Computed values

When Pt3Al5Si [C2/c, monoclinic] is calculated with r2SCAN, the imaginary dielectric function ε_2 (interband only) at 0.5 eV is 105, the imaginary dielectric function ε_2 (interband only) at 0.75 eV is 49, the imaginary dielectric function ε_2 (interband only) at 1 eV is 26, the imaginary dielectric function ε_2 (interband only) at 1.25 eV is 15, the imaginary dielectric function ε_2 (interband only) at 1.5 eV is 8.6 and the imaginary dielectric function ε_2 (interband only) at 2 eV is 3.9. When YHfAg6 [Pmm2, orthorhombic] is calculated with r2SCAN, the imaginary dielectric function ε_2 (interband only) at 3 eV is 8.8 and the imaginary dielectric function ε_2 (interband only) at 5 eV is 7.9.